Simulation summary

formula & symmetry & case & method & remark & result \\
\hline
AlH(CH$_3$)$_2$Cl* → AlH(CH$_3$)$_2$* + Cl* on the Al-terminated NiAl(100) surface & - & - & harmonic transition-state theory on RPBE//rev-vdW-DF2 & a bond is so stretched that an adsorbate may be little more than its pieces & log10 k$_f$(200 °C) in s⁻¹ 9.5; log10 k$_f$(300 °C) in s⁻¹ 10.0; log10 k$_f$(400 °C) in s⁻¹ 10.3 \\
the reaction BHCl2* → BCl2* + H* on Rh(100) & - & - & RPBE//rev-vdW-DF2 & the saddle is mainly another motion than the bond's breaking; further bonds break past the saddle & activation barrier relative to the adsorbed reactant 0.00 eV; apparent activation barrier, referenced to the gas-phase reactant -0.92 eV \\
hydroxylated (001) face of monoclinic-phase HfO$_2$ with bridge-bonded OH at an areal density of 7.6 nm⁻² & - & band of the O-H stretch of OH bonded to two Hf (the higher in wavenumber of 2 such; one mode per cell) at the reacting site after the step O-H* + O-MoO2Cl* → (O)2MoO2* + HCl (earlier: MoO2Cl2 binds at O-H and loses Cl as HCl), slab model with a cell area of 1.1 nm² & rev-vdW-DF2 & not checked against measurements; the product may have lower forms & I$_{IR}$ per cell (E ⊥ surface) 14 km/mol \\
alpha-quartz silicon dioxide & P3$_2$21 & complex formed by lithium in an interstitial position and germanium substituting for silicon, energetically preferred configuration in each charge state & HSE06 & not checked against measurements & relaxation volume for q = -1, E$_F$ at the VBM 34.7 Å3; relaxation volume at charge -1, Fermi level at the bottom of the conduction band 17.9 Å3; dE_f/dε_∥ ((001) biaxial strain, tension positive, charge state -1, E$_F$ = E$_{VBM}$) -153 meV/%; strain derivative of the defect formation energy for uniaxial stress along [100] (tensile strain positive), charge state -1, E$_F$ at the VBM, minimum over defect orientations -105 meV/%; max ∂E$_{form}$/∂ε for [100] uniaxial stress, tension positive, maximum taken over orientations, charge state q = -1, ε$_F$ = VBM -23 meV/% \\